Q: What does r2SCAN+rVV10 shifted to the HSE06 gap give for CsSr2Br5 (Immm)?
A: The long-wavelength index of refraction is 1.76, the electronic contribution to the dielectric constant is 3.10, the refractive index at 589 nm is 1.79, the Δn (long-wavelength limit) is 0.019, the birefringence at a wavelength of 589 nm is 0.021 and the Vd is 36.

Q: What does r2SCAN give for CsKCeF6 (P-31c)?
A: The per-atom electron population of the occupied Cs(5p) states is 6.0, the mean energy of the filled cesium 5p states measured from the valence band edge is -3.94 eV, the per-atom electron population of the occupied K(3p) states is 6.0, the mean energy of the filled potassium 3p states measured from the valence band edge is -9.11 eV, the per-atom electron population of the occupied Ce(5d) states is 1.2 and the mean energy of the filled cerium 5d states measured from the valence band edge is -1.51 eV.

Task: estimate the r2SCAN result for Ca2Mg5Zn4 (Immm).
Answer: width of the hyperbolic region 0.00 eV and interband ε2 averaged over 800–2500 nm 63

Q: What does r2SCAN+rVV10 give for K(O2)F2 (C2/m)?
A: The Bader volume averaged over K sites is 19.4 Å3, the Bader volume averaged over O sites is 12.3 Å3 and the Bader volume averaged over F sites is 17.2 Å3.